DFT results

formula	space group	system	functional	work function φ [eV]
Rh3Ru	I4/mmm, No. 139	(100) slab, 3.8 Å film	DFT (r2SCAN)	5.03
Sc2Y2La	-	(101) slab, about 12 Å thick (on the ordered crystal's own axes), with Zr for the outermost Sc	DFT (r2SCAN)	2.98
Al2Ni	C2/m, No. 12	(100) slab, 19.2 Å film	DFT (r2SCAN)	4.49
InAu5Ca4	P4/mmm, No. 123	(110) slab, 7.6 Å film	r²SCAN+SOC	3.19